Calculated properties

r2SCAN+rVV10 shifted to the HSE06 gap run on triclinic AgReCl4 (space group No. 2) finished: long-wavelength refractive index = 2.22, high-frequency relative permittivity = 4.91, refractive index at a wavelength of 589 nm = 2.42, long-wavelength birefringence = 0.191, optical anisotropy Δn (589 nm) = 0.360, optical absorption edge at 1 μm⁻¹ (direct transitions only) = 2.56 eV
r2SCAN+rVV10 shifted to the HSE06 gap run on triclinic C7H6BrN3O (space group No. 2) finished: long-wavelength refractive index = 1.84, high-frequency relative permittivity = 3.39, refractive index at a wavelength of 589 nm = 1.90, long-wavelength birefringence = 0.591, optical anisotropy Δn (589 nm) = 0.682, V-number = 18
r2SCAN shifted to the HSE06 gap run on triclinic FrNp2O6 (space group No. 2) finished: long-wavelength refractive index = 1.97, high-frequency relative permittivity = 3.87, refractive index at a wavelength of 589 nm = 2.03, long-wavelength birefringence = 0.057, optical anisotropy Δn (589 nm) = 0.074, V-number = 20
r2SCAN+U shifted to the HSE06 gap run on orthorhombic BaTm2CoO5 (space group No. 62) finished: long-wavelength refractive index = 2.01, high-frequency relative permittivity = 4.04, refractive index at a wavelength of 589 nm = 2.05, long-wavelength birefringence = 0.033, optical anisotropy Δn (589 nm) = 0.038, V-number = 37
r2SCAN+rVV10 shifted to the HSE06 gap run on monoclinic C18H12N2O2Pt (space group No. 14) finished: long-wavelength refractive index = 2.06, high-frequency relative permittivity = 4.24, refractive index at a wavelength of 589 nm = 2.31, long-wavelength birefringence = 0.240, optical anisotropy Δn (589 nm) = 0.082, optical absorption edge at 1 μm⁻¹ (direct transitions only) = 2.41 eV
r2SCAN+rVV10 shifted to the HSE06 gap run on orthorhombic Na2TlNbSe4 (space group No. 42) finished: long-wavelength refractive index = 2.66, high-frequency relative permittivity = 7.08, refractive index at a wavelength of 589 nm = 3.14, long-wavelength birefringence = 0.085, optical anisotropy Δn (589 nm) = 0.153, optical absorption edge at 1 μm⁻¹ (direct transitions only) = 2.22 eV
r2SCAN shifted to the HSE06 gap with spin–orbit coupling run on cubic Cs2HfAt6 (space group No. 225) finished: long-wavelength refractive index = 2.32, high-frequency relative permittivity = 5.40, refractive index at a wavelength of 589 nm = 2.95, optical absorption edge at 1 μm⁻¹ (direct transitions only) = 1.93 eV, calculated E_onset − Eg = 0.01 eV, optical absorption edge at 10 μm⁻¹ (direct transitions only) = 2.20 eV
r2SCAN+rVV10 shifted to the HSE06 gap run on orthorhombic KAg2Cl3 (space group No. 63) finished: long-wavelength refractive index = 1.76, high-frequency relative permittivity = 3.08, refractive index at a wavelength of 589 nm = 1.79, long-wavelength birefringence = 0.066, optical anisotropy Δn (589 nm) = 0.072, V-number = 29
r2SCAN shifted to the HSE06 gap run on tetragonal Zr2RuPdSb2 (space group No. 122) finished: long-wavelength refractive index = 3.98, high-frequency relative permittivity = 15.9, refractive index at a wavelength of 589 nm = 5.49, long-wavelength birefringence = 0.022, optical anisotropy Δn (589 nm) = 0.154, optical absorption edge at 1 μm⁻¹ (direct transitions only) = 1.82 eV
r2SCAN shifted to the HSE06 gap run on orthorhombic CaBiGaO4 (space group No. 63) finished: long-wavelength refractive index = 2.11, high-frequency relative permittivity = 4.44, refractive index at a wavelength of 589 nm = 2.20, long-wavelength birefringence = 0.123, optical anisotropy Δn (589 nm) = 0.139, V-number = 15
r2SCAN+rVV10 shifted to the HSE06 gap run on triclinic C17H17N3OS (space group No. 2) finished: long-wavelength refractive index = 1.91, high-frequency relative permittivity = 3.66, refractive index at a wavelength of 589 nm = 2.06, long-wavelength birefringence = 0.539, optical anisotropy Δn (589 nm) = 0.793, optical absorption edge at 1 μm⁻¹ (direct transitions only) = 3.00 eV
r2SCAN shifted to the HSE06 gap run on cubic WTeO6 (space group No. 225) finished: long-wavelength refractive index = 2.11, high-frequency relative permittivity = 4.44, refractive index at a wavelength of 589 nm = 2.18, V-number = 20, optical absorption edge at 1 μm⁻¹ (direct transitions only) = 4.26 eV, calculated E_onset − Eg = 0.92 eV
r2SCAN+rVV10 shifted to the HSE06 gap run on Cs2SBr6 (space group Fm-3m) finished: long-wavelength refractive index = 2.38, high-frequency relative permittivity = 5.68, refractive index at a wavelength of 589 nm = 2.79, optical absorption edge at 1 μm⁻¹ (direct transitions only) = 2.46 eV, calculated E_onset − Eg = 0.28 eV, optical absorption edge at 10 μm⁻¹ (direct transitions only) = 2.56 eV
r2SCAN shifted to the HSE06 gap run on orthorhombic PbLuCuSe3 (space group No. 63) finished: long-wavelength refractive index = 3.08, high-frequency relative permittivity = 9.52, refractive index at a wavelength of 589 nm = 3.57, long-wavelength birefringence = 0.129, optical anisotropy Δn (589 nm) = 0.230, optical absorption edge at 1 μm⁻¹ (direct transitions only) = 2.20 eV
r2SCAN shifted to the HSE06 gap run on Na3Ca2TaO6 (space group C2/m) finished: long-wavelength refractive index = 1.81, high-frequency relative permittivity = 3.26, refractive index at a wavelength of 589 nm = 1.84, long-wavelength birefringence = 0.052, optical anisotropy Δn (589 nm) = 0.055, V-number = 39
r2SCAN+rVV10 shifted to the HSE06 gap run on monoclinic C3H8NO5P (space group No. 14) finished: long-wavelength refractive index = 1.57, high-frequency relative permittivity = 2.47, refractive index at a wavelength of 589 nm = 1.58, long-wavelength birefringence = 0.023, optical anisotropy Δn (589 nm) = 0.026, V-number = 74
r2SCAN shifted to the HSE06 gap run on cubic HfRuZn4 (space group No. 216) finished: long-wavelength refractive index = 5.11, high-frequency relative permittivity = 26.1, refractive index at a wavelength of 589 nm = 6.39, optical absorption edge at 1 μm⁻¹ (direct transitions only) = 0.65 eV, calculated E_onset − Eg = 0.02 eV, optical absorption edge at 10 μm⁻¹ (direct transitions only) = 1.19 eV
r2SCAN+rVV10 shifted to the HSE06 gap run on triclinic C16H15N3S2 (space group No. 2) finished: long-wavelength refractive index = 2.04, high-frequency relative permittivity = 4.16, refractive index at a wavelength of 589 nm = 2.31, long-wavelength birefringence = 0.754, optical anisotropy Δn (589 nm) = 1.276, optical absorption edge at 1 μm⁻¹ (direct transitions only) = 2.75 eV
r2SCAN+U+rVV10 shifted to the HSE06 gap run on Cr2O5 (space group Cmcm) finished: long-wavelength refractive index = 2.16, high-frequency relative permittivity = 4.65, refractive index at a wavelength of 589 nm = 2.27, long-wavelength birefringence = 0.099, optical anisotropy Δn (589 nm) = 0.079, V-number = 12
r2SCAN+rVV10 shifted to the HSE06 gap run on C10H2Ag4O8 (space group P21/c) finished: long-wavelength refractive index = 1.98, high-frequency relative permittivity = 3.92, refractive index at a wavelength of 589 nm = 2.05, long-wavelength birefringence = 0.241, optical anisotropy Δn (589 nm) = 0.288, V-number = 17
r2SCAN+rVV10 shifted to the HSE06 gap run on Li4I2BrCl (space group Pmn21) finished: long-wavelength refractive index = 1.75, high-frequency relative permittivity = 3.05, refractive index at a wavelength of 589 nm = 1.78, long-wavelength birefringence = 0.013, optical anisotropy Δn (589 nm) = 0.015, V-number = 33
r2SCAN+U+rVV10 shifted to the HSE06 gap run on MnP5O15 (space group P21/m) finished: long-wavelength refractive index = 1.73, high-frequency relative permittivity = 3.00, refractive index at a wavelength of 589 nm = 1.82, long-wavelength birefringence = 0.136, optical anisotropy Δn (589 nm) = 0.153, optical absorption edge at 1 μm⁻¹ (direct transitions only) = 2.21 eV
r2SCAN+rVV10 shifted to the HSE06 gap run on tetragonal RbTl2ZnCl5 (space group No. 140) finished: long-wavelength refractive index = 1.93, high-frequency relative permittivity = 3.72, refractive index at a wavelength of 589 nm = 1.98, long-wavelength birefringence = 0.034, optical anisotropy Δn (589 nm) = 0.042, V-number = 24
r2SCAN shifted to the HSE06 gap run on hexagonal LaHSe (space group No. 194) finished: long-wavelength refractive index = 2.62, high-frequency relative permittivity = 6.89, refractive index at a wavelength of 589 nm = 2.80, long-wavelength birefringence = 0.017, optical anisotropy Δn (589 nm) = 0.016, V-number = 12
r2SCAN shifted to the HSE06 gap run on monoclinic NbON (space group No. 11) finished: long-wavelength refractive index = 2.92, high-frequency relative permittivity = 8.54, refractive index at a wavelength of 589 nm = 3.16, long-wavelength birefringence = 0.268, optical anisotropy Δn (589 nm) = 0.380, optical absorption edge at 1 μm⁻¹ (direct transitions only) = 2.69 eV
r2SCAN shifted to the HSE06 gap run on orthorhombic TlBaO2Br (space group No. 63) finished: long-wavelength refractive index = 2.02, high-frequency relative permittivity = 4.07, refractive index at a wavelength of 589 nm = 2.07, long-wavelength birefringence = 0.215, optical anisotropy Δn (589 nm) = 0.234, V-number = 26
r2SCAN+rVV10 shifted to the HSE06 gap run on trigonal Bi4GeS7 (space group No. 164) finished: long-wavelength refractive index = 3.72, high-frequency relative permittivity = 13.8, refractive index at a wavelength of 589 nm = 4.83, long-wavelength birefringence = 0.223, optical anisotropy Δn (589 nm) = 0.673, optical absorption edge at 1 μm⁻¹ (direct transitions only) = 1.71 eV
r2SCAN+rVV10 shifted to the HSE06 gap run on triclinic CsSbH2Br8 (space group No. 2) finished: long-wavelength refractive index = 1.92, high-frequency relative permittivity = 3.68, refractive index at a wavelength of 589 nm = 2.08, long-wavelength birefringence = 0.064, optical anisotropy Δn (589 nm) = 0.203, optical absorption edge at 1 μm⁻¹ (direct transitions only) = 2.00 eV
r2SCAN shifted to the HSE06 gap run on monoclinic Ba4AcIr3O12 (space group No. 12) finished: long-wavelength refractive index = 2.76, high-frequency relative permittivity = 7.61, refractive index at a wavelength of 589 nm = 2.29, long-wavelength birefringence = 0.667, optical anisotropy Δn (589 nm) = 2.088, optical absorption edge at 1 μm⁻¹ (direct transitions only) = 1.40 eV
r2SCAN+rVV10 shifted to the HSE06 gap run on trigonal BiInSnBr6 (space group No. 163) finished: long-wavelength refractive index = 2.30, high-frequency relative permittivity = 5.27, refractive index at a wavelength of 589 nm = 2.55, long-wavelength birefringence = 0.005, optical anisotropy Δn (589 nm) = 0.126, optical absorption edge at 1 μm⁻¹ (direct transitions only) = 2.19 eV
r2SCAN+U shifted to the HSE06 gap run on AcMn2PaO8 (space group I-4) finished: long-wavelength refractive index = 2.26, high-frequency relative permittivity = 5.09, refractive index at a wavelength of 589 nm = 2.39, long-wavelength birefringence = 0.188, optical anisotropy Δn (589 nm) = 0.227, optical absorption edge at 1 μm⁻¹ (direct transitions only) = 2.77 eV
r2SCAN+rVV10 shifted to the HSE06 gap run on triclinic C13H18N4O2S (space group No. 2) finished: long-wavelength refractive index = 1.73, high-frequency relative permittivity = 3.01, refractive index at a wavelength of 589 nm = 1.78, long-wavelength birefringence = 0.138, optical anisotropy Δn (589 nm) = 0.152, V-number = 23